First-principles data

At the DFT (PBEsol) level, a single Ru adatom on α-cristobalite SiO2(101) with 2.4 OSiMe3 and 2.4 OH per nm² (unreacted with the surface) (remark: the same calculation in r2SCAN+rVV10 missed its lab check; rests on an intact structure that is metastable against reacting with the surface) shows an energy gain on adsorption of an isolated atom, E(slab) + E(free atom) − E(adatom/slab) of 1.72 eV.